| formula | system | theory | Sn-O distance (bond to the leaving group) [Å] | Sn-F distance (new bond) [Å] | angle between the new bond and the bond to the leaving group [degrees] |
|---|---|---|---|---|---|
| intermediate in the aqueous cleavage of the Sn-O bond of Sn(CH3)(OH)2-OSn(OH)2CH3 (a cluster model of a tin-oxo resist) by HF | 3 further explicit waters, etchant at 1 mol/L, a path on which the metal first binds the new group; at this point: with the bond whole and a new group other than water on the metal | B3LYP-D4/C-PCM | 2.092 | 2.042 | 86 |